Computed values

rock-salt BaTe (Fm-3m) by LDA → m_h* (harmonic average over directions) 0.343 mₑ
Al₃ScY₂N₆ (Pmmm, orthorhombic) by PBE → m_h* (harmonic average over directions) 0.278 mₑ, largest normal-mode wavenumber at the simulation cell's Brillouin-zone center 695.6 cm-1
W2Mo3S3Se7 (Cm) by r²SCAN+D3(BJ) → m_h* (harmonic average over directions) 0.824 mₑ
SnTiCd₂O₆ (R3, rhombohedral) by LDA → m_h* (harmonic average over directions) 1.185 mₑ
AlB₂N₃ (I-4m2, tetragonal) by RPBE (remark: doubtful) → m_h* (harmonic average over directions) 0.806 mₑ
hexagonal molybdenum ditelluride, two-dimensional crystal, 2 layers thick by rev-vdW-DF2 (remark: doubtful: two programs disagree under rev-vdW-DF2) → m_h* (harmonic average over directions) 4.426 mₑ
In₂SeS (R3m, rhombohedral) by PBE+D3(BJ) → m_h* (harmonic average over directions) 0.170 mₑ, polycrystalline shear modulus in the Voigt-Reuss-Hill approximation 15.58 GPa, aggregate Young's modulus Y (VRH) 39.57 GPa, c11 69.17 GPa, c12 22.58 GPa
yttrium tantalate (P2₁, monoclinic) by PBE → m_h* (harmonic average over directions) 1.930 mₑ